{"compound": "orthorhombic CaScGe2", "space_group": "Amm2, no. 38", "method": "WC", "electronic DOS in a window of about ±0.2 eV centered on the Fermi energy [states/eV per atom]": 0.613, "mean Fermi velocity ⟨v_F⟩ [10⁵ m/s]": 3.571}
{"compound": "stannite Cu2ZnSiTe4", "space_group": "I-42m, no. 121", "system": "(100) in-plane biaxial strain of +2.4%", "method": "DFT (LDA)", "strain energy [meV per atom]": 6.491, "mean in-plane stress σ_∥ (positive = tensile) [GPa]": 1.633}